DFT results

LAK on r2SCAN geometries gives an O atom (bonded to 1 In, 1 Ga and 1 Zn; 3.11 Å from the defect) at an O vacancy (charge +2; the missing O was bonded to 2 In and 1 Ga; nearest metals Ga at 2.1 Å, In at 2.4 Å, In at 2.8 Å, Ga at 3.5 Å and In at 3.8 Å) in non-crystalline InGaZnO₄ formed by cooling at 270 kelvin per picosecond (remark: such values missed their lab check; a learned potential made the glass; includes a lasting rearrangement of the glass) a quadrupole coupling C_Q of ¹⁷O of 3.99 MHz.